1. Ag2 Cl4 Pb1 [No. 12]: PET-MAD-S 1.6 (machine-learned potential) volume 28 Å³/atom
2. As2 Be1 Cs4 [No. 166]: DFT-r2SCAN lowest optical phonon at the zone centre (negative if imaginary) 31.82 cm⁻¹, mean electronic relative permittivity 4.564, long-wavelength refractive index (mean over directions) 2.136
3. Mo1 Nb3 Ni3 Ru3 W2 [No. 2]: SevenNet-l3i5 (machine-learned potential) (remark: doubtful: it relaxed to a cell whose proportions differ from the given one's by over 8%) transverse speed of sound in a polycrystal 1.679 km/s, elastic Debye temperature 231.1 K
4. O1 V2 Zr1 [No. 65]: DFT-PBEsol calculated band gap 0.0 eV